Ba4Au5Ge3 (Cm, monoclinic), neutral missing Ge atom (v_Ge) (next to 3 Au), 36-atom cell by hybrid DFT (HSE06) → mean density of states in a window of roughly ±0.4 eV centred on EF 0.328 states/eV per atom
stannite-type Cu2CdSnSe4, Te atom occupying a Se lattice site (Te_Se), 1 in 16 by SevenNet-0 (machine-learned potential) → substitution energy E_sub 0.3 eV
La3ScNi8 (Cm), neutral La vacancy (next to 4 La and 12 Ni), 36-atom cell, from the pure elements by DFT (r2SCAN) → formation energy E_f -0.3 eV
Ta4MoS3Se7 (Cm), Cl substituting for S (site 1 of 3), 1 in 9 by MS1 (remark: doubtful: the cells may differ in a second way, such as a distortion that only some of them made, so their differences needn't come from the stated change) → mean density of states in a window of roughly ±0.4 eV centred on EF 0.498 states/eV per atom
Na2H4BO4Cl (P4/nmm, tetragonal), Br atom occupying a Cl lattice site (Br_Cl), 1 in 4 by hybrid DFT (HSE06) (remark: doubtful: it includes the strain energy of another functional's geometry) → substitution energy E_sub 0.5 eV
Zr2TiC2 (C2/m), (010) surface, 9.3 Å film by DFT (PBEsol) → γ_surf 1.8 J/m2
Ru6Pt(10-11) surface (R-3m, rhombohedral), 9.3 Å film by SCAN+rVV10 → mean density of states in a window of roughly ±0.2 eV centred on EF 1.318 states/eV per atom
Mg2PdSn2, (101)-oriented slab, about 9 Å thick (on the ordered crystal's own axes), with In for the outermost Mg by DFT (PBEsol) → work function Φ 4.2 eV
W6Ni7 (R-3m), (10-11) surface, 4.0 Å film by vdW-DF3-opt1 → mean density of states in a window of roughly ±0.2 eV centred on EF 1.161 states/eV per atom
PtIn5 (C2/m), Tl substituting for In (site 3 of 4), 1 in 20 by DFT (PBEsol) (remark: doubtful) → mean density of states in a window of roughly ±0.4 eV centred on EF 0.264 states/eV per atom
Ti3Cu4Al (Pmm2, orthorhombic), Fe atom occupying a Cu lattice site (Fe_Cu) (site 3 of 3), 1 in 16 by r²SCAN+rVV10 (remark: doubtful: it includes the strain energy of another functional's geometry) → substitution energy E_sub 0.5 eV
cubic pyrochlore Ca2Ta2O7, Bi atom occupying a Ca lattice site (Bi_Ca), 1 in 8 by DFT (r2SCAN) → substitution energy E_sub 6.3 eV
MgZnIn(11-20) surface (P-6m2, hexagonal), 11.6 Å film by DFT (PBEsol) → mean density of states in a window of roughly ±0.2 eV centred on EF 0.398 states/eV per atom
Zr3Ti2Zn, (110)-oriented slab, about 9 Å thick by HSE12s → mean density of states in a window of roughly ±0.2 eV centred on EF 1.066 states/eV per atom
triclinic BiNbO4, Pt atom occupying a Bi lattice site (Pt_Bi) (7-fold site), 12.5% Pt by DFT (PBEsol) (remark: doubtful: the cell isn't fully relaxed) → net spin magnetic moment per cell 1 Bohr magnetons, largest local spin magnetic moment μ_spin 0.391 Bohr magnetons
LaRuGeSi2 (I4mm, tetragonal), Sr atom occupying a La lattice site (Sr_La), 1 in 9 by hybrid DFT (HSE06) → mean density of states in a window of roughly ±0.4 eV centred on EF 0.302 states/eV per atom
MgHfSb (P4/nmm, tetragonal) by DFT-LDA (remark: without LO-TO splitting) → top zone-centre optical mode 260 cm^-1
TaMoN (P4/nmm, tetragonal), Re atom occupying a Ta lattice site (Re_Ta), 1 in 8 by DFT (r2SCAN) → substitution energy E_sub 3.4 eV
MgCu6Zn6(10-11) surface (P6/mmm, hexagonal), 3.8 Å film by PET-MAD-S 1.6 (machine-learned potential) → γ_surf 1.4 J/m2
Mg2Cd2Se3Te (R3m, rhombohedral), Bi atom occupying a Te lattice site (Bi_Te), 1 in 4 by DFT-LDA (remark: doubtful: the moment doesn't fit the electron count, so bands are partly filled on this k-mesh) → net spin magnetic moment per cell 0.586 Bohr magnetons, largest local spin magnetic moment μ_spin 0.150 Bohr magnetons
BaV3O8 (P2_1/m, monoclinic) by ωB97X → calculated largest energy gap near the Fermi level 8.376 eV, calculated E_LUMO − E_HOMO 8.376 eV, largest local spin magnetic moment μ_spin 0.981 Bohr magnetons
Ti2CrPt9 (P4/mmm), Mo substituting for Cr, 1 in 4 by DFT (r2SCAN) (remark: doubtful) → net spin magnetic moment per cell 11.76 Bohr magnetons
Ca2Cu4Si3P (P4mm, tetragonal), neutral missing Cu atom (v_Cu) (next to 2 P and 2 Si), 30-atom cell by WC → mean density of states in a window of roughly ±0.4 eV centred on EF 0.283 states/eV per atom
In3GaAl2As6 (Cm, monoclinic), Sn atom occupying an In lattice site (Sn_In) (site 2 of 3), 1 in 9 by DFT (r2SCAN) → calculated largest energy gap near the Fermi level 0.728 eV, calculated E_LUMO − E_HOMO 0.000 eV
NiTi(001) surface (P2_1/m, monoclinic), 13.9 Å film by hybrid DFT (HSE06) → work function Φ 4.1 eV
LaZnNiGe2 (I-4m2, tetragonal), Au atom occupying a Zn lattice site (Au_Zn), 1 in 5 by DFT (PBEsol) → mean density of states in a window of roughly ±0.4 eV centred on EF 0.383 states/eV per atom
Ti10Ga6N (P-31m, trigonal), W atom occupying a Ti lattice site (W_Ti) (site 2 of 3), 1 in 20 by hybrid DFT (HSE06) → mean density of states in a window of roughly ±0.4 eV centred on EF 0.609 states/eV per atom
Mg2FeGa3(10-10) surface (P6_3/mmc, hexagonal), 9.0 Å film by HSE03 (remark: doubtful: it includes the strain energy of another functional's geometry) → γ_surf 0.7 J/m2
Ti2V2C3(001) surface (C2/m, monoclinic), 14.8 Å film by hybrid DFT (HSE06) → magnetization M 0.2 μB per atom
K3BAs2 (C2/c), (110) surface, 19.0 Å film by HISS → ionisation energy 3.3 eV
MnAsS4, neutral S-on-As antisite (S_As) in a sheet, 36-atom cell by DFT (r2SCAN) → work function Φ 5.7 eV
AgNi2GaF8(010) surface (Cmmm, orthorhombic), 10.1 Å film by DFT (r2SCAN) → γ_surf 0.4 J/m2